Simulation summary

## hexagonal hafnium diboride, under biaxial strain of +2.25% in the (101̄0) plane, other dimensions fixed
DFT-HSE06 results
near-Fermi-level density of states (DOS, window half-width ≈ 0.2 eV): 0.090 states/eV per atom
energy relative to the unstrained structure: 19.97 meV atom⁻¹
average in-plane stress (tensile positive): 13.70 GPa

## trigonal Al2 As1 Ga2 Sb3 in #156
PET-MAD-S 1.6 (machine-learned potential) results
C44: 25.29 GPa
Poisson's ratio (Voigt–Reuss–Hill average): 0.259
Vickers hardness (empirical model): 4.606 GPa
polycrystalline P-wave velocity: 4.447 km s⁻¹
speed of sound (shear waves, polycrystal): 2.536 km s⁻¹
Debye temperature (elastic): 277.2 K